Computed values

Compound & Symmetry & Case & experiment & Functional & Result \\
\hline
F6ScZr & R-3m, no. 166 & - & - & r2SCAN & formation energy from the elements -3.93 eV atom⁻¹ \\
AcF3 & P6_3/mmc, no. 194 & - & - & r²SCAN+rVV10 & V/N 15.0 Å3/atom \\
InLiSe4Zn2 & Pmn2_1, no. 31 & - & - & r2SCAN & V/N 24.4 Å3/atom \\
CdMn2S4Sn & Cmmm, no. 65 & - & - & r2SCAN & V/N 20.1 Å3/atom \\
HfTi2O6 & P-31m & - & - & r²SCANh & formation energy from the elements -3.49 eV atom⁻¹ \\
Na2O4RbV & Pmn2_1, no. 31 & - & - & r2SCAN & net magnetic moment μ 0.00 μB per atom \\
FeInMnO4 & R3m, no. 160 & - & - & r²SCAN+U & net magnetic moment μ 0.00 μB per atom \\
BiCs2Na & P6_3/mmc, no. 194 & - & - & HSEsol & computed Eg (direct) 0.61 eV; mass per unit volume 4.50 g/cm3; E_compound − E_competing phases -17 meV atom⁻¹ \\
Fe5SiO8 & R3m & - & - & r²SCAN+U & V/N 10.4 Å3/atom \\
Cu2As2Te3I2 & P-3m1 & - & - & r²SCAN+rVV10 & V/N 27.7 Å3/atom \\
FeGaNi6 & Fm-3m, no. 225 & - & - & PBE & formation energy from the elements -0.17 eV atom⁻¹ \\
VNiSi & Pnma & no spin & - & r2SCAN & compression modulus 214 GPa \\
spinel Co3O4 & - & - & ordered moment = 3.26 μB (spinel, for Co, 4.2 K, Co2+ on tetrahedral A sites) & r²SCAN+U & maximum on-site magnetic moment 2.45 μ_B; volume magnetization μ0M 0.00 T; FM stabilisation energy against the most favourable competing order -17 meV per magnetic atom \\
Al3LiSc2 & R-3m, no. 166 & - & - & PBE & formation energy from the elements -0.37 eV atom⁻¹ \\
Ag2ZnI4 & I-4 & - & - & r²SCAN+rVV10 & mass per unit volume 5.45 g/cm3; E_compound − E_competing phases 3 meV atom⁻¹; E_coh 2.41 eV atom⁻¹ \\
CaLi3MnN3 & R-3, no. 148 & - & - & r²SCAN+rVV10 & formation energy from the elements -0.84 eV atom⁻¹ \\